NbW₂MoSe₈ in Pmm2 (ε_[001] = +1.5%, uniaxial) was studied in PBE+D3(BJ), where its a equals 3.307 angstrom, its lattice constant b equals 12.60 angstrom, its cell parameter along the c axis equals 5.834 angstrom, its theoretical density equals 8.115 g cm⁻³, its mean nearest-neighbour (NN) spacing equals 2.543 angstrom and its shortest Se–X distance (X in the first shell) equals 2.536 angstrom. Within GGA-PBEsol, L10 NiPt (treated as non-magnetic) is found to have an a of 2.686 angstrom, a cell parameter along the c axis of 3.531 angstrom, a theoretical density of 16.55 g cm⁻³ and a mean nearest-neighbour (NN) spacing of 2.593 angstrom. Within GGA-PBEsol, SiO₂ in Pna2₁ (ε_[001] = +1.6%, uniaxial) is found to have an a of 5.078 angstrom, a lattice constant b of 7.050 angstrom, a cell parameter along the c axis of 5.120 angstrom, a theoretical density of 2.177 g cm⁻³, a mean nearest-neighbour (NN) spacing of 1.618 angstrom and a shortest O–X distance (X in the first shell) of 1.618 angstrom. In experiments on unstrained SiO2 (amorphous, fused quartz fiber), the density is 2.2 g/cm³. Within PBE+D3(BJ), In₂B₄N₃P₃ in Amm2 is found to have an a of 6.671 angstrom, a lattice constant b of 3.182 angstrom, a cell parameter along the c axis of 17.10 angstrom, a theoretical density of 3.731 g cm⁻³, a mean nearest-neighbour (NN) spacing of 1.698 angstrom and a shortest In–X distance (X in the first shell) of 1.982 angstrom.